Simulation summary

Crystal	Symmetry	Theory	Average electron effective mass [m₀]
silver antimony sulfide (AgSbS2)	Pnma	r2SCAN+D3(BJ)-ATM	0.36
Zn6Se5S	P31m	r2SCAN+D3(BJ)	0.14